First-principles data

r²SCAN predicts that Sr3CaHfO6 in R-3c has a theoretical density of 5.75 g/cm³, an energy relative to the most stable decomposition products of 43 meV/atom and a cohesive energy of 6.09 eV per atom.

r²SCAN gives YbRh6Si4 in P-6m2 a theoretical density of 9.51 g/cm³, an energy relative to the most stable decomposition products of -37 meV/atom, a cohesive energy of 5.85 eV per atom and a density of states at the Fermi level of 0.70 per eV per atom.